First-principles data

| compound | case | method | remark | Be 1s core-level shift with respect to Be_B in the -1 charge state [eV] |
|---|---|---|---|---|
| h-boron nitride | nearest-neighbor Be_B–H_i pair, at the measured lattice, charge 0, atom: Be with 3 N at 1.53 to 1.65 Å, part of the defect | r2SCAN ΔSCF | such values missed their lab check, which had only other elements | 2.13 |